* Si(100)-(2×1), with one Br on each dimer atom, etch step (*Si)2(*SiBr)SiBr + Br2(g) → (*Si)2SiBr2 + *SiBr2 (Br2 breaking the Si-Si dimer bond), 1.18 nm² cell: HSE06-D3(BJ)//r²SCAN+rVV10 (remark: not checked against measurements) adsorption energy before reaction (negative if bound) -0.28 eV
* a-SiO2, surface OH number density = 4.1 per nm², etch step (*O)2Si(OH)2 + HF(g) → (*O)2SiF(OH) + H2O(g) (HF replacing OH, with a neighbouring group of the surface as the proton's relay), Si site with initial Si–O bond lengths of 1.60, 1.63, 1.64 and 1.64 Å, cell area 1.45 nm²: HSE06-D3(BJ)//r²SCAN+rVV10 (remark: not checked against measurements; one patch of a glass that a learned potential made; one site of one small amorphous model; the surface is metastable, as it has a lower form) adsorption energy before reaction (negative if bound) -0.74 eV, reaction energy (from the separated reactants to the separated products) -0.04 eV, reaction energy (from the separated reactants to the separated products, at the best site found) -0.27 eV, reaction energy (from the separated reactants to the adsorbed products, before desorption) -0.20 eV
* β-Si3N4(0001) with 6.0 NH2 and 6.0 NH per nm², etch step (*N)2SiF2 + H2(g) → (*N)SiHF2 + *NH (H2 breaking the Si-N back bond; once the site has reacted with 1 HF; the site also has a dative bond to *NH2), 1.50 nm² cell: r²SCAN+rVV10 (remark: not checked against measurements) adsorption energy before reaction (negative if bound) -0.09 eV
* H-passivated AlN(000-1), reaction Ga(CH3)3(g) + H* → Ga(CH3)2* + CH4(g) (exchange with a surface group; the molecule's C atom bonds to the surface group's H atom, and the rest of the molecule stays on the surface) at a surface N atom, three out of four top-layer atoms carry H, 1.00 nm² simulation cell: ωB97M-V//r²SCAN+rVV10 (remark: not checked against measurements) adsorption energy before reaction (negative if bound) -1.77 eV, reaction energy (from the separated reactants to the separated products) -1.03 eV, reaction energy (from the separated reactants to the adsorbed products, before desorption) -0.95 eV
* otherwise H-saturated Ge(110), reaction B2H6(g) → BH3* + BH3(g) (dissociative adsorption) at two bonded surface atoms (bare Ge and bare Ge), cell cross-section 1.36 nm² parallel to the surface: r²SCAN+rVV10 (remark: not checked against measurements) adsorption energy before reaction (negative if bound) -0.29 eV, reaction energy (from the separated reactants to the separated products) 1.04 eV, reaction energy (from the separated reactants to the separated products, at the best site found) 0.95 eV
* 4H-SiC(0001) with single-bilayer steps and hydrogen passivation everywhere but the reaction site, reaction C2H2(g) → C2H2* (addition to dangling bonds; one C atom bonds to the bare site) at a bare C atom at a step's edge, neighbouring C capped by H, 2.62 nm² simulation cell: rev-vdW-DF2//r²SCAN+rVV10 (remark: not checked against measurements) adsorption energy before reaction (negative if bound) -0.20 eV, reaction energy (from the separated reactants to the product) -0.87 eV
* clean (10-10) surface of GaN, reaction SiH4(g) → SiH3* + H* (dissociative adsorption; SiH3 goes to the N atom and H to the Ga atom) at two bonded surface atoms (bare Ga and bare N), cell cross-section 1.32 nm² parallel to the surface: r²SCAN+rVV10 (remark: not checked against measurements) adsorption energy before reaction (negative if bound) -0.49 eV, reaction energy (from the separated reactants to the product) -2.53 eV
* Si(001)-(2×1)-H surface, reaction SiH4(g) + H* → SiH3* + H2(g) (exchange with a surface group; the two bonds swap partners) at a surface Ge atom next to Ge, cell cross-section 2.36 nm² parallel to the surface: rev-vdW-DF2//r²SCAN+rVV10 (remark: not checked against measurements) adsorption energy before reaction (negative if bound) -0.19 eV, reaction energy (from the separated reactants to the separated products) -0.33 eV, reaction energy (from the separated reactants to the adsorbed products, before desorption) -0.36 eV, desorption energy of the gaseous product 0.03 eV